First-principles data

Task: estimate the AM05 result for phosphorus substituting for tellurium (site 2 of 2) in ZnCd5S4Te2 [No. 156] (1 out of 8) (remark: doubtful: it includes the strain energy of another functional's geometry).
Answer: substitution energy 0.8 eV

Q: What does r2SCAN give for zinc substituting for aluminum (next to 3 Ga, 2 Ge and 5 W) in Al3GaW3Ge2 [No. 5] (1 out of 9)?
A: The density of states N(E) averaged over approximately E_F ± 0.4 eV is 0.289 states/eV per atom.

Q: What does PBEsol give for the NbAlC2(11-20) surface [No. 166] (7.8 Å thick film)?
A: The work function φ is 4.7 eV.

Q: What does PBEsol give for Ru2Co3Ni9Zn2 [Fmm2]?
A: The average distance between Co and its 12 nearest neighbours is 2.492 Å.

Task: estimate the PBEsol result for Nb2ZrHfSi2 [No. 107] (remark: without LO-TO splitting).
Answer: highest phonon wavenumber at q = 0 (without LO–TO splitting) 363 cm-1

Q: What does r2SCAN give for InIr4Se8 [No. 216]?
A: The cell parameter a is 10.63 Å, the ρ_calc is 8.378 g/cm³, the average nearest-neighbor distance is 2.504 Å and the separation of the closest pair of atoms is 2.475 Å.

Task: estimate the r2SCAN result for SnPdLa [No. 62].
Answer: density of states N(E) averaged over approximately E_F ± 0.4 eV 0.660 states/eV per atom

Task: estimate the r2SCAN result for cadmium substituting for aluminum (site 1 of 3) in Al3Ga3In2N8 [No. 160] (with 16.7% cadmium) (remark: doubtful: the moment doesn't fit the electron count, so bands are partly filled on this k-mesh).
Answer: net spin magnetic moment per cell 0.531 Bohr magnetons and largest on-site spin moment 0.387 Bohr magnetons

Q: What does HSE06 give for V2TiBaO8 [No. 164]?
A: The cell parameter a is 5.493 Å, the c is 7.138 Å, the ρ_calc is 3.696 g/cm³, the average nearest-neighbor distance is 1.798 Å and the separation of the closest pair of atoms is 1.627 Å.

Task: estimate the PET-OMat-S (machine-learned potential) result for cobalt substituting for nickel in Ni4Ta5P4 [No. 2] (1 out of 8).
Answer: substitution energy 0.1 eV

Task: estimate the vdW-DF3-opt2 result for In2Sc2YN5 [No. 139].
Answer: effective mass of electrons 0.34 m_0

Q: What does HSE06 give for neutral tin on the calcium site (site 1 of 2) in BiSnCa2O6 [No. 146] (supercell of 30 atoms) (remark: doubtful: the average over energy may be far from the value at the Fermi level itself, and can even change the other way)?
A: The density of states N(E) averaged over approximately E_F ± 0.4 eV is 0.075 states/eV per atom.

Q: What does HSE06 give for Co3Zr2Hf [No. 164] (remark: doubtful: it includes the strain energy of another functional's geometry)?
A: The E_form is -0.5 eV atom⁻¹.

Q: What does r2SCAN give for the CoRh8(1 0 0) surface [No. 139] (8.0 Å thick film) (remark: not the ground state)?
A: The density of states N(E) averaged over approximately E_F ± 0.2 eV is 1.469 states/eV per atom, the degree of spin polarisation around E_F is 9.81 % and the largest on-site spin moment is 2.210 Bohr magnetons.

Task: estimate the HISS result for the (100) surface of BaMgO2 [P4/nmm] (7.8 Å film).
Answer: calculated band gap 4.3 eV

Q: What does r2SCAN+D3(BJ)-ATM give for the neutral tellurium vacancy in a sheet of Mo2Se3Te (36-atom supercell, elemental reference states)?
A: The formation energy is 2.1 eV.

Q: What does HISS give for the (001) surface of MnSi2 [I4/mmm] (11.0 Å film) (remark: doubtful: it includes the strain energy of another functional's geometry)?
A: The surface energy is 1.4 J m-2.

Q: What does r2SCAN give for zinc substituting for iridium in A15 IrMo3 (1 out of 8)?
A: The substitution energy is 0.4 eV.

Task: estimate the N12 result for molybdenum substituting for antimony in Zr5Sb3S [No. 193] (1 out of 12).
Answer: density of states N(E) averaged over approximately E_F ± 0.4 eV 0.596 states/eV per atom

Q: What does r2SCAN+SOC give for SnPd5Ge [No. 123]?
A: The density of states N(E) averaged over approximately E_F ± 0.4 eV is 0.208 states/eV per atom.

Task: estimate the PET-OMat-S (machine-learned potential) result for GaInB4As6 [No. 8].
Answer: longitudinal acoustic velocity (polycrystalline average) 5.670 km/s, polycrystalline transverse sound velocity 3.357 km/s and Debye temperature (elastic) 426.8 K

Q: What does HSE06 give for the (100) surface of Ta2Ru5As [Pbam] (5.4 Å film)?
A: The calculated band gap is 0.0 eV.

Q: What does MACE-MPA-0 (machine-learned potential) give for Y5SbBi4 [No. 87]?
A: The E_form is -1.0 eV atom⁻¹.

Q: What does r2SCAN give for aluminum substituting for tellurium (site 3 of 5) in In7Te10 [No. 155] (1 out of 20)?
A: The net spin magnetic moment per cell is 1 Bohr magnetons and the largest on-site spin moment is 0.305 Bohr magnetons.